AlInAsSb [R3m, No. 160], Si_As, 25% Si by PBE+D3(BJ) => average DOS within approximately ±0.4 eV of the Fermi level 0.475 states/eV per atom
Ta3Nb5N8 [P3m1], C substituting for N (site 7 of 8), 12.5% C by r2SCAN meta-GGA => average DOS within approximately ±0.4 eV of the Fermi level 0.206 states/eV per atom
AlMg [Pmma, No. 51] by DFT (PBE) => average DOS within approximately ±0.4 eV of the Fermi level 0.398 states/eV per atom
C15 Al2Sc by revTPSS (remark: doubtful) => average DOS within approximately ±0.4 eV of the Fermi level 0.536 states/eV per atom
MoTiSr2O6 [I4/m, No. 87], V_O× (site 1 of 2), 30-atom cell by DFT (PBEsol) => average DOS within approximately ±0.4 eV of the Fermi level 0.391 states/eV per atom
Ta3CN2 [P-6m2], neutral H interstitial, 24-atom cell by revPBE => average DOS within approximately ±0.4 eV of the Fermi level 0.328 states/eV per atom
PdSe2 [Pa-3], neutral Se vacancy, 24-atom cell by DFT (PBEsol) => average DOS within approximately ±0.4 eV of the Fermi level 0.604 states/eV per atom
Sn3Ag12Sb [Pmm2, No. 25] by DFT (PBEsol) => average DOS within approximately ±0.4 eV of the Fermi level 0.251 states/eV per atom
Al4Ni3 [R-3m, No. 166], Au_Ni (next to 3 Al and 9 Ni), 16.7% Au by r2SCAN meta-GGA => average DOS within approximately ±0.4 eV of the Fermi level 0.477 states/eV per atom
Ti7CN6 [R-3m, No. 166], Zr_Ti (site 4 of 4), 4.76% Zr by DFT (PBEsol) => average DOS within approximately ±0.4 eV of the Fermi level 0.377 states/eV per atom
Si2CGe [P3m1, No. 156], Si_Ge× (site 2 of 2), 32-atom cell by r2SCAN meta-GGA => average DOS within approximately ±0.4 eV of the Fermi level 0.119 states/eV per atom
FeB [Cmcm], Cr substituting for Fe, 25% Cr by r2SCAN meta-GGA => average DOS within approximately ±0.4 eV of the Fermi level 0.437 states/eV per atom, spin polarisation near the Fermi level -26.22 %, total magnetization of the cell 6.933 μ_B, maximum spin magnetic moment on a single atom 2.048 μ_B